First-principles data

ZnCu2Zr [#225]; r2SCAN+rVV10; formation energy: -0.25 eV per atom
Ba2ScO2(BO3) [Ima2]; DFT-r2SCAN; formation energy: -3.21 eV per atom